Calculated properties

- VNb$_2$W$_3$ (P4/mmm): MACE-MPA-0 (machine-learned potential) (remark: without LO-TO splitting) highest zone-center phonon frequency 271 cm-1
- chalcopyrite ZnSiN$_2$, +2.4% isotropic strain within the (001) plane: PBEsol long-wavelength refractive index (mean over directions) 2.300, birefringence (extraordinary less ordinary index) -0.044; vs expt.: ZnSiN2 (Pna21): refractive index 2.18 (film, at 676.4 nm, in the basal plane, TM guided mode, assumed to be n_y)